formula	space group	case	functional	remark	result
α-cristobalite SiO2(101) with 4.9 single silanols per nm²	-	reaction La-O-H* + GaMe3 → La-O-GaMe2* + CH4 (next cycle's ligand exchange; following O-H* + LaCp3 → O-La(C5H5)2* + CpH and then O-La(C5H5)2* + H2O → O-La(C5H5)(OH)* + CpH and then O-La(C5H5)(OH)* + H2O → O-La(OH)2* + CpH; the grafted La is bonded to two O and two OH of the surface), 1.63 nm² cell	rev-vdW-DF2//r2SCAN+rVV10	r2SCAN+rVV10 missed its lab check on barriers; the starting surface has a lower form	activation barrier (from the adsorbed state) 1.28 eV; transition-state energy (relative to the separated reactants) 0.12 eV; reverse barrier (from the adsorbed products) 1.30 eV
β-Si₃N₄(0001) surface with 6.0 NH₂ groups and 6.0 NH groups per nm²	-	etch step (*N)2(*NH)SiCl + H2O(g) → (*N)2(*NH)Si(OH) + HCl(g) (H2O replacing Cl), A_cell = 1.50 nm²	RPBE//r2SCAN+rVV10	not checked against measurements	adsorption energy before reaction (negative if bound) -0.13 eV; reaction energy (from the separated reactants to the separated products) -0.01 eV; reaction energy (from the separated reactants to the separated products, at the best site found) -0.30 eV; reaction energy (from the separated reactants to the adsorbed products, before desorption) 0.18 eV
H₂ adsorbed on Al-terminated Al₃Ti(110) precovered with 11.4 Cl per nm²	-	slab cell with a surface area of 1.4 nm²	rev-vdW-DF2	the layer has a lower arrangement that the search missed; may include a further rebuilding of the surface; a rough estimate, and no saddle	energy to press the molecule through the layer, relative to the gas 1.19 eV
CoSi₂	No. 225	(111) cleavage with Re replacing Co atoms at the fracture plane, fluorite-type structure, 2.05 Re per nm² (1 per 4 primitive surface cells), charge-neutral cell, cleaved between atomic planes 1.53 Å apart, Si-terminated on both sides	r2SCAN meta-GGA	-	traction (at a rigid opening of 0.25 Å) 26.0 GPa; traction (at a rigid opening of 0.45 Å) 29.4 GPa; traction (at a rigid opening of 0.65 Å) 26.7 GPa; traction (at a rigid opening of 0.9 Å) 20.6 GPa; traction (at a rigid opening of 1.4 Å) 8.38 GPa; traction (at a rigid opening of 2.2 Å) 2.14 GPa
4H-SiC	No. 186	pair made of Sc at the Si position and N at the C position (ScSi–NC), 4H polytype, charge 0, on the C site with 4 Si at 1.88 to 1.90 Å and the Si site with 4 C at 1.88 to 1.89 Å, atom: Sc with 3 C at 2.10 to 2.14 Å and 1 N at 2.11 Å, part of the defect	PBEsol ΔSCF on r2SCAN geometries	such values missed their lab check, which had only other elements	core-level Sc 2p binding-energy shift (relative to Sc on Si's site at charge -1) 0.88 eV
F-dosed clean W(110), 14.2 F atoms/nm²	-	one impact of a neutral 25 eV Ar atom, vertical incidence, aimed 0.1 Å from the highest W, line passing 1.27 Å from an F at z = +1.6 Å and 1.48 Å from an F at z = +1.6 Å (z up from the top), slab 0 K	r2SCAN molecular dynamics	not checked against measurements; one trajectory, not a mean	number of the slab's bonds left broken (between the atoms that remain, after relaxing) 1; number of new bonds in the slab (between the atoms that remain, after relaxing) 0.00
amorphous indium gallium zinc oxide with an atomic ratio of In:Ga:Zn = 1:2:1	-	O atom (bonded to 3 Ga; 2.74 Å from the defect) at an O vacancy with one H 3.9 Å away (charge -1; as H on metal; the missing O was bonded to 2 Ga and 1 Zn; the metals nearest to the vacant site are Ga at 1.3 Å, Ga at 2.1 Å, In at 2.1 Å, Ga at 3.3 Å and Ga at 3.4 Å)	HSE06 on r2SCAN geometries	such values missed their lab check; a learned potential made the glass; metals trap two of the electrons, and in HSE06 such forms are almost never as stable as charge +1	quadrupole coupling C_Q of ¹⁷O 4.87 MHz
CoAl	No. 221	freestanding [110]-oriented nanowire, 1.91 nm in diameter,, Al₅₁Co₅₁ per period, 102 atoms in total	RPBE on rescaled PBEsol geometries	not checked against measurements	excess energy over the bulk crystal (0 K) 0.359 eV/atom; excess energy per nominal surface area (0 K) 2.36 J/m²
gaseous RhH(PH2)Cp	-	-	ωB97X-D3(BJ)	-	dipole moment 1.73 D
initially clean Cu(111) surface with I at a coverage of 6.1 × 10¹⁴ cm⁻²	-	recoil ejection of CuI from the surface, kick along the outward normal to the group CuI as a whole with ligands that it shared with its neighbours, which has 9 Cu-Cu and 2 I-Cu bonds to the surface and whose Cu lies 2.22 Å below the highest atom, 0.66 nm² cell at 0 K	r2SCAN meta-GGA	this method missed its lab check on differences between elements' cohesive energies	frozen-atom removal energy (to take neutral CuI far away with every atom frozen) 4.64 eV
an extra N atom in amorphous Mo2C	-	in one cell, at the most stable site, with nearby atoms Mo 2.06, Mo 2.10, Mo 2.11, Mo 2.13, Mo 2.13, Mo 2.24 Å away, without zero-point energy	r2SCAN meta-GGA	not checked against measurements; a cell of the glass isn't fully settled; a learned potential made the glass	solution energy at the most stable site (per atom, from N2 gas) -1.47 eV
HfSSe (Se-Hf-S from the bottom) on ZrS₂ bilayer in AbC BcA stacking	-	stacking written from the bottom layer up, anion sites capitalized, lattice mismatch fully accommodated by strain	rev-vdW-DF2	not checked against measurements; sensitive to the choice of valence shells	energy relative to AbC AbC stacking 30.12 meV per unit cell; interlayer spacing between the facing atomic planes 3.126 Å
single platinum adatom on aluminum (111) subjected to 1.5% in-plane biaxial compression	-	-	RPBE	not checked against measurements	hopping diffusion barrier in the easiest direction 0.103 eV; barrier for exchange with a surface atom 0.502 eV
*HCOOH → *HCOO + *H on Mo(321) predosed with fluorine to 10.8 atoms nm⁻²	-	slab cell with a surface area of 1.11 nm²	RPBE//rev-vdW-DF2	not checked against measurements	reaction energy (each species adsorbed separately) -0.25 eV
NbAs	No. 109	freestanding 1.13-nm-thick (112)-oriented thin film, 10 atomic planes, asymmetric terminations, Nb-terminated upper surface with an ordered array of 3.2 F adatoms per nm², 300 K, current parallel to [1-10]	r2SCAN meta-GGA	not checked against measurements; magnetic here, unlike the bulk, perhaps spuriously; functionals differ widely on its moments; very sensitive to the Fermi level	ballistic conductance per width (Fermi level shifted by -0.2 eV) 1.75 G₀/nm; ballistic conductance per width (Fermi level shifted by -0.1 eV) 1.16 G₀/nm; ballistic conductance per width (Fermi level shifted by +0.1 eV) 1.84 G₀/nm; ballistic conductance per width (Fermi level shifted by +0.2 eV) 2.99 G₀/nm
bare, unpassivated (110) GaAs	-	N atom (in FN; bonded to F, and to As and Ga of the surface) of reacted NF3 (split into FN (on As and Ga) and 2 × F (on Ga)), at a coverage of 0.74/nm²	r2SCAN ΔSCF on r2SCAN+rVV10 geometries	not checked against measurements; other products may be lower; less sure, as electrons probably drifted into a level that the hole pulls down	core-level N 1s binding-energy shift (relative to N bonded to 3 F in gaseous NF3) -10.17 eV; final-state (screening) part of the N 1s shift (relative to N bonded to 3 F in gaseous NF3) -5.53 eV
aqueous half-reaction [VOF3(OH)(H2O)]⁻ + e⁻ ⇌ [VOF3(OH)]²⁻ + H2O	-	-	ωB97M-V/C-PCM//B3LYP-D4 with no outer waters and a literature proton hydration energy	the same calculation in ωB97M-V/SMD missed its lab check	standard reduction potential vs SHE 0.50 V
hydroxylated wurtzite ZnO(0001) (5.6 bridging OH/nm²)	-	surface Zn atom (bonded to 4 O; 1.3 Å below the adsorbate-free surface's top heavy atom; one of 4 alike) beside intact adsorbed HfCp(NMe2)3, at a coverage of 0.92/nm²	PBEsol ΔSCF on r2SCAN+rVV10 geometries	its lab check passed, but had no case like this; the slab has an unscreened polarization field; partly dissociated, with a bond stretched by over 18%; the slab's own field lowers the top's lines by roughly 0.2 eV against the substrate's; a bond of the surface opens; less sure, as electrons probably drifted into a level that the hole pulls down	core-level Zn 2p3/2 binding-energy shift (relative to the substrate's own line) 0.42 eV
HfZrO₄	No. 7	pair made of Ga at the Hf position and C at the O position (GaHf–CO), polar orthorhombic phase, Hf and Zr in alternate (001) planes, charge 0, spin 1/2, on the O site with 2 Hf and 1 Zr at a mean 2.11 Å, about C1 symmetry, nucleus: Zr with 7 O at 2.03 to 2.83 Å and 1 C at 2.31 Å, 2.31 Å from the atom with the most spin	r2SCAN on HSE06 geometries	this charge is never the stable one	quadrupole coupling eQVzz/h of ⁹¹Zr 23.1 MHz; net spin on the atom (in its Voronoi cell) -0.004 electrons
CH3CH2CH2 adsorbed on Al-terminated Ni2Al3(10-11)	-	-	rev-vdW-DF2	-	shortest bond from adsorbate C to surface Al 2.02 Å; longest C-C bond length within the adsorbate 1.53 Å
N occupying a lattice site of Ge with additional H near the interface between a film of GeO₂ and its Ge(001) substrate	-	z = 4.0 Å into Ge, with z = 0 at interface 1	r2SCAN meta-GGA	one site in one model; one charge is only metastable; the same calculation in HSE06 missed its lab check	transition level above valence band of Ge (0/-1) 0.33 eV; transition level above valence band of Ge (0/-2) 0.30 eV; transition level above valence band of Ge (-1/-2) 0.28 eV
non-crystalline Ga₂O₃	-	O atom (bonded to 3 Ga; 2.89 Å from the defect) at an O vacancy holding one H (charge +1; as H on metal; the missing O was bonded to 3 Ga; nearest metals Ga at 1.9 Å, Ga at 2.2 Å, Ga at 2.2 Å, Ga at 3.2 Å and Ga at 3.4 Å)	HSE06 on r2SCAN geometries	such values missed their lab check; a learned potential made the glass	quadrupole coupling C_Q of ¹⁷O 5.82 MHz
fluorine-passivated Si₀.₅Ge₀.₅(100)-2×1 surface with a single F bonded to every dimer atom	-	etch step (*Ge)(*Si)SiF2 + H(g) → (*Ge)SiHF2 + *Si• (H• breaking the Si-Si back bond; once the site has reacted with 1 F2), at a site with one Si that starts bonded to F at 1.59, F at 1.59, Si at 2.34 and Ge at 2.38 Å, whose 2.34 Å bond breaks, 1.22 nm² cell	r2SCAN+rVV10	one random arrangement of the alloy	change in the cell's outward dipole (with the products adsorbed, from the surface before the step) 0.15 e Å
gas-phase ligand exchange Cu(P(CH3)3)(acac) + Al(CH3)3 → Cu(P(CH3)3)(CH3) + Al(acac)(CH3)2	-	acac: acetylacetonate	PBE0-D3(BJ)//ωB97X-D3(BJ)	not checked against measurements	reaction enthalpy at 298 K -112.1 kJ/mol
splitting of surface-bound HCOOH into surface-bound HCOO and one H adatom on Ru(10-15) with C6H5C2H5 preadsorbed at an areal density of 1.8 nm⁻²	-	1.69 nm² cell, PhEt: ethylbenzene	rev-vdW-DF2	-	O-H distance in the transition state (breaking bond) 1.35 Å; magnitude of the transition state's imaginary frequency (rigid slab) 1348 cm-1; net Bader charge on the adsorbate in the transition state -0.77 e; zero-point correction to the forward barrier -0.21 eV
AlSb (F-43m) with a substitutional zinc concentration of 1.1×10²¹ cm⁻³ (6.25% of the aluminum sublattice)	-	ordered doping with neutral centers, lattice parameters constrained to undoped r2SCAN+rVV10 values, excluding spin-orbit coupling	TASK on r2SCAN geometries	the same calculation in HSE06 missed its lab check	theoretical change in the band gap on doping (between the host-like band edges) -0.059 eV
cubic Y₂O₃	-	N at the O position (NO), μ_tot(q = +1) = 0 μB, μ_tot(q = 0) = 1 μB	r2SCAN meta-GGA	one charge is never the lowest (negative U); the spin is unsure; one vibration describes it poorly; such values missed their lab check	effective phonon energy (charge +1, along the +1/0 configuration coordinate) 65 meV; Huang Rhys factor (charge 0, from the geometry of charge +1) 100; effective phonon energy (charge 0, along the +1/0 configuration coordinate) 38 meV
interstitial O in amorphous In-Ga-Zn oxide (In:Ga:Zn = 2:1:2)	-	at a site where it rests at charge 0 as a peroxide ion, with O bonded to Ga at 1.97 Å, In at 2.24 Å, and O bonded to Zn at 1.98 Å, Zn at 2.00 Å, Zn at 2.43 Å	HISS	a learned potential made the glass; not checked against measurements, and a related check on crystals missed; a single hole may be bound too weakly; one site in one model; a lower form exists; includes a lasting rearrangement of the glass	effective correlation energy U -0.95 eV
4-layer stack of WSi2N4 in AbBcBbA BcCaCcB CaAbAaC BcCaCcB stacking	-	site order: bottom to top, uppercase = anion	HSE06 on r2SCAN+rVV10 geometries	not checked against measurements	theoretical band gap 2.46 eV
La-doped antipolar o-ZrO₂ (Pbca), La on 6.25% of cation sites, 1.56% compensating and 3.12% uncompensated V_O as fractions of O sites	-	zero pressure, one Zr₃₀La₂O₆₁ SQS	HSE06 on r2SCAN+rVV10 geometries	not checked against measurements	theoretical band gap (counting any defect levels) 1.11 eV
Hf	No. 194	K dissolved	r2SCAN meta-GGA	this method missed its lab check on differences between solutes	equilibrium activation energy of diffusion by vacancies, from its most stable site 3.15 eV
reaction Ir(EtCp)(cod)* → Ir(cod)* + (EtCp)* on Ir(100)	-	cod: 1,5-cyclooctadiene	harmonic transition-state theory on r2SCAN+rVV10//rev-vdW-DF2	the same calculation in rev-vdW-DF2 missed its lab check on barriers; DFT didn't follow the whole path	log10 of the forward rate constant in s⁻¹ (200 °C) 12.0; log10 of the forward rate constant in s⁻¹ (300 °C) 12.1; log10 of the forward rate constant in s⁻¹ (400 °C) 12.2; log10 of the backward rate constant in s⁻¹ (300 °C, per site at unit coverages) -25.6; log10 of the reaction probability per collision from the gas (300 °C) 0.0